First-principles data

## pristine Co(0001), reaction MoCl5 → MoCl4* + Cl* at a full inhibitor layer of aniline (bound by aniline → C6H6N* + ½ H2; 2.0 per nm²), less one molecule per cell,, 1.47 nm² supercell
r2SCAN+rVV10 results
remark: an unconfirmed saddle
Bader net atomic charge of the reacting Co at the saddle point: 0.14 e
Bader net atomic charge of the reacting Mo at the saddle point: 1.36 e
Bader net atomic charge of the reacting Cl at the saddle point: -0.59 e